First-principles data

Task: estimate the scalar-relativistic PBE0 result for the Mn + Ni system (two neutral atoms in free space) (lowest-lying state found, measured from the free-atom dissociation limit) (remark: not checked against measurements).
Answer: E_int at R = 2 Å -0.686 eV

Q: What does scalar-relativistic PBE0 give for the Ar + Re system (two neutral atoms in free space) (lowest-lying state found, measured from the free-atom dissociation limit) (remark: not checked against measurements; lacks spin-orbit coupling, which matters here)?
A: The E_int at R = 1 Å is 141.9 eV, the E_int at R = 1.1 Å is 92.01 eV, the E_int at R = 1.2 Å is 60.77 eV, the E_int at R = 1.3 Å is 40.59 eV, the E_int at R = 1.4 Å is 27.27 eV and the E_int at R = 1.5 Å is 18.48 eV.

Task: estimate the scalar-relativistic MP2 result for the Sr + Zr system (two neutral atoms in free space) (lowest-lying state found, measured from the free-atom dissociation limit) (remark: not checked against measurements).
Answer: E_int at R = 1.1 Å 136.6 eV, E_int at R = 1.2 Å 91.64 eV, E_int at R = 1.3 Å 61.20 eV, E_int at R = 1.4 Å 41.14 eV, E_int at R = 1.5 Å 27.68 eV and E_int at R = 1.6 Å 18.61 eV

Task: estimate the scalar-relativistic Hartree-Fock result for the Na + Ti system (two neutral atoms in free space) (lowest-lying state found, measured from the free-atom dissociation limit) (remark: not checked against measurements).
Answer: E_int at R = 1.5 Å 9.486 eV, E_int at R = 1.6 Å 6.955 eV, E_int at R = 1.8 Å 4.153 eV, E_int at R = 2 Å 2.770 eV, E_int at R = 2.2 Å 1.974 eV and E_int at R = 2.4 Å 1.422 eV

Q: What does scalar-relativistic PBE0 give for the Lu + Au system (two neutral atoms in free space) (lowest-lying state found, measured from the free-atom dissociation limit) (remark: not checked against measurements)?
A: The E_int at R = 1 Å is 290.2 eV, the E_int at R = 1.1 Å is 178.9 eV, the E_int at R = 1.2 Å is 112.1 eV, the E_int at R = 1.3 Å is 70.96 eV, the E_int at R = 1.4 Å is 44.92 eV and the E_int at R = 1.5 Å is 28.23 eV.

Q: What does scalar-relativistic Hartree-Fock give for an isolated pair of neutral S and Cl atoms (lowest electronic state found, relative to the separate atoms) (remark: not checked against measurements)?
A: The E_int at R = 0.45 Å is 910.6 eV, the E_int at R = 0.5 Å is 679.1 eV, the E_int at R = 0.6 Å is 407.3 eV, the E_int at R = 0.7 Å is 264.4 eV, the E_int at R = 0.8 Å is 178.9 eV and the E_int at R = 0.9 Å is 121.0 eV.

Q: What does scalar-relativistic PBE0 give for an isolated pair of neutral K and In atoms (lowest electronic state found, relative to the separate atoms) (remark: not checked against measurements)?
A: The E_int at R = 0.25 Å is 9681.6 eV, the E_int at R = 0.3 Å is 6451.7 eV, the E_int at R = 0.35 Å is 4353.3 eV, the E_int at R = 0.4 Å is 3056.0 eV, the E_int at R = 0.45 Å is 2217.9 eV and the E_int at R = 0.5 Å is 1654.1 eV.

Q: What does scalar-relativistic PBE0 give for the Mn + Bi system (two neutral atoms in free space) (lowest-lying state found, measured from the free-atom dissociation limit) (remark: not checked against measurements; lacks spin-orbit coupling, which matters here)?
A: The E_int at R = 1 Å is 198.8 eV, the E_int at R = 1.1 Å is 131.7 eV, the E_int at R = 1.2 Å is 87.59 eV, the E_int at R = 1.3 Å is 58.18 eV, the E_int at R = 1.4 Å is 38.64 eV and the E_int at R = 1.5 Å is 25.40 eV.

Task: estimate the scalar-relativistic r2SCAN result for an isolated pair of neutral V and Tl atoms (lowest electronic state found, relative to the separate atoms) (remark: not checked against measurements; r2SCAN's free V atom has a configuration that isn't the lowest in CCSD(T); lacks spin-orbit coupling, which matters here).
Answer: E_int at R = 1 Å 180.8 eV, E_int at R = 1.1 Å 119.3 eV, E_int at R = 1.2 Å 80.02 eV, E_int at R = 1.3 Å 53.77 eV, E_int at R = 1.4 Å 36.10 eV and E_int at R = 1.5 Å 24.12 eV

Q: What does scalar-relativistic CCSD(T) give for the N + Nb system (two neutral atoms in free space) (lowest-lying state found, measured from the free-atom dissociation limit) (remark: not checked against measurements)?
A: The E_int at R = 0.3 Å is 2351.6 eV, the E_int at R = 0.35 Å is 1600.0 eV, the E_int at R = 0.4 Å is 1124.7 eV, the E_int at R = 0.45 Å is 815.1 eV, the E_int at R = 0.5 Å is 605.9 eV and the E_int at R = 0.6 Å is 348.5 eV.

Q: What does scalar-relativistic LDA give for the Sr + Rh system (two neutral atoms in free space) (lowest-lying state found, measured from the free-atom dissociation limit) (remark: not checked against measurements)?
A: The E_int at R = 0.7 Å is 833.7 eV, the E_int at R = 0.8 Å is 507.1 eV, the E_int at R = 0.9 Å is 304.7 eV, the E_int at R = 1 Å is 183.0 eV, the E_int at R = 1.1 Å is 110.6 eV and the E_int at R = 1.2 Å is 66.79 eV.

Task: estimate the scalar-relativistic r2SCAN result for the V + Ir system (two neutral atoms in free space) (lowest-lying state found, measured from the free-atom dissociation limit) (remark: not checked against measurements; r2SCAN's free V atom has a configuration that isn't the lowest in CCSD(T); lacks spin-orbit coupling, which matters here).
Answer: E_int at R = 1.6 Å -0.063 eV and E_int at R = 1.8 Å -3.596 eV

Q: What does scalar-relativistic ωB97M-V give for the In + Pt system (two neutral atoms in free space) (lowest-lying state found, measured from the free-atom dissociation limit) (remark: not checked against measurements; lacks spin-orbit coupling, which matters here)?
A: The E_int at R = 1.8 Å is 5.865 eV, the E_int at R = 2 Å is -0.034 eV and the E_int at R = 2.2 Å is -2.240 eV.

Q: What does scalar-relativistic PBE0 give for the Rb + Sr system (two neutral atoms in free space) (lowest-lying state found, measured from the free-atom dissociation limit) (remark: not checked against measurements)?
A: The E_int at R = 0.7 Å is 705.9 eV, the E_int at R = 0.8 Å is 448.0 eV, the E_int at R = 0.9 Å is 298.1 eV, the E_int at R = 1 Å is 203.3 eV, the E_int at R = 1.1 Å is 141.5 eV and the E_int at R = 1.2 Å is 99.89 eV.

Q: What does scalar-relativistic PBE0 give for the C + Hg system (two neutral atoms in free space) (lowest-lying state found, measured from the free-atom dissociation limit) (remark: not checked against measurements)?
A: The E_int at R = 1.8 Å is -0.094 eV and the E_int at R = 2 Å is -0.727 eV.

Q: What does scalar-relativistic CCSD(T) give for the Ca + Bi system (two neutral atoms in free space) (lowest-lying state found, measured from the free-atom dissociation limit) (remark: not checked against measurements)?
A: The E_int at R = 0.9 Å is 307.0 eV and the E_int at R = 1 Å is 205.0 eV.

Task: estimate the scalar-relativistic MP2 result for the V + Ni system (two neutral atoms in free space) (lowest-lying state found, measured from the free-atom dissociation limit) (remark: not checked against measurements; less sure, as one determinant describes the pair poorly).
Answer: E_int at R = 2 Å -2.652 eV

Q: What does scalar-relativistic LDA give for an isolated pair of neutral Si and I atoms (lowest electronic state found, relative to the separate atoms) (remark: not checked against measurements)?
A: The E_int at R = 2 Å is -2.150 eV and the E_int at R = 2.2 Å is -3.650 eV.

Q: What does scalar-relativistic ωB97M-V give for the Cr + Pd system (two neutral atoms in free space) (lowest-lying state found, measured from the free-atom dissociation limit) (remark: not checked against measurements)?
A: The E_int at R = 1.2 Å is 44.43 eV, the E_int at R = 1.3 Å is 27.65 eV, the E_int at R = 1.4 Å is 17.53 eV, the E_int at R = 1.5 Å is 10.92 eV, the E_int at R = 1.6 Å is 6.324 eV and the E_int at R = 1.8 Å is 1.575 eV.

Task: estimate the scalar-relativistic r2SCAN result for the Rh + Au system (two neutral atoms in free space) (lowest-lying state found, measured from the free-atom dissociation limit) (remark: not checked against measurements).
Answer: E_int at R = 0.4 Å 7984.4 eV, E_int at R = 0.45 Å 5546.7 eV, E_int at R = 0.5 Å 3959.5 eV, E_int at R = 0.6 Å 2170.4 eV, E_int at R = 0.7 Å 1250.0 eV and E_int at R = 0.8 Å 730.2 eV

Q: What does scalar-relativistic MP2 give for the Co + Os system (two neutral atoms in free space) (lowest-lying state found, measured from the free-atom dissociation limit) (remark: not checked against measurements; lacks spin-orbit coupling, which matters here; less sure, as one determinant describes the pair poorly)?
A: The E_int at R = 1.8 Å is 0.202 eV and the E_int at R = 2 Å is -1.737 eV.

Q: What does scalar-relativistic LDA give for the O + Hg system (two neutral atoms in free space) (lowest-lying state found, measured from the free-atom dissociation limit) (remark: not checked against measurements)?
A: The E_int at R = 1.8 Å is -1.474 eV and the E_int at R = 2 Å is -1.295 eV.

Task: estimate the scalar-relativistic MP2 result for the H + Al system (two neutral atoms in free space) (lowest-lying state found, measured from the free-atom dissociation limit) (remark: not checked against measurements).
Answer: E_int at R = 0.6 Å 33.16 eV, E_int at R = 0.7 Å 20.84 eV, E_int at R = 0.8 Å 12.46 eV, E_int at R = 0.9 Å 6.805 eV, E_int at R = 1 Å 3.044 eV and E_int at R = 1.1 Å 0.577 eV

Q: What does scalar-relativistic PBE0 give for the Cr + Ag system (two neutral atoms in free space) (lowest-lying state found, measured from the free-atom dissociation limit) (remark: not checked against measurements)?
A: The E_int at R = 2 Å is 0.757 eV, the E_int at R = 2.2 Å is -0.542 eV and the E_int at R = 2.4 Å is -1.048 eV.

Q: What does scalar-relativistic MP2 give for the Fe + Pd system (two neutral atoms in free space) (lowest-lying state found, measured from the free-atom dissociation limit) (remark: not checked against measurements; far from CCSD(T), as second order isn't enough)?
A: The E_int at R = 1.4 Å is 15.75 eV.

Task: estimate the scalar-relativistic MP2 result for the Si + Kr system (two neutral atoms in free space) (lowest-lying state found, measured from the free-atom dissociation limit) (remark: not checked against measurements).
Answer: E_int at R = 1.8 Å 5.067 eV, E_int at R = 2 Å 2.376 eV, E_int at R = 2.2 Å 1.104 eV, E_int at R = 2.4 Å 0.488 eV, E_int at R = 2.6 Å 0.184 eV and E_int at R = 2.8 Å 0.038 eV

Task: estimate the scalar-relativistic LDA result for the Be + I system (two neutral atoms in free space) (lowest-lying state found, measured from the free-atom dissociation limit) (remark: not checked against measurements).
Answer: E_int at R = 0.45 Å 646.7 eV, E_int at R = 0.5 Å 490.7 eV, E_int at R = 0.6 Å 289.5 eV, E_int at R = 0.7 Å 176.0 eV, E_int at R = 0.8 Å 111.3 eV and E_int at R = 0.9 Å 73.16 eV

Task: estimate the scalar-relativistic MP2 result for the V + Hf system (two neutral atoms in free space) (lowest-lying state found, measured from the free-atom dissociation limit) (remark: not checked against measurements; lacks spin-orbit coupling, which matters here; far from CCSD(T), as second order isn't enough).
Answer: E_int at R = 1.2 Å 39.34 eV, E_int at R = 1.3 Å 20.73 eV and E_int at R = 1.4 Å 9.394 eV

Q: What does scalar-relativistic PBE0 give for the Ba + Ir system (two neutral atoms in free space) (lowest-lying state found, measured from the free-atom dissociation limit) (remark: not checked against measurements; lacks spin-orbit coupling, which matters here)?
A: The E_int at R = 1.2 Å is 127.4 eV, the E_int at R = 1.3 Å is 78.54 eV, the E_int at R = 1.4 Å is 47.65 eV, the E_int at R = 1.5 Å is 27.93 eV, the E_int at R = 1.6 Å is 15.31 eV and the E_int at R = 1.8 Å is 2.356 eV.

Task: estimate the scalar-relativistic CCSD(T) result for an isolated pair of neutral Na and Cd atoms (lowest electronic state found, relative to the separate atoms) (remark: not checked against measurements).
Answer: E_int at R = 1.8 Å 4.620 eV, E_int at R = 2 Å 2.481 eV, E_int at R = 2.2 Å 1.315 eV, E_int at R = 2.4 Å 0.662 eV, E_int at R = 2.6 Å 0.300 eV and E_int at R = 2.8 Å 0.106 eV

Q: What does scalar-relativistic Hartree-Fock give for the Mo + Ba system (two neutral atoms in free space) (lowest-lying state found, measured from the free-atom dissociation limit) (remark: not checked against measurements)?
A: The E_int at R = 2.4 Å is 2.786 eV and the E_int at R = 2.6 Å is 1.659 eV.

Q: What does scalar-relativistic LDA give for the Si + Pt system (two neutral atoms in free space) (lowest-lying state found, measured from the free-atom dissociation limit) (remark: not checked against measurements; lacks spin-orbit coupling, which matters here)?
A: The E_int at R = 1.5 Å is 3.858 eV, the E_int at R = 1.6 Å is -0.936 eV, the E_int at R = 1.8 Å is -5.639 eV and the E_int at R = 2 Å is -6.918 eV.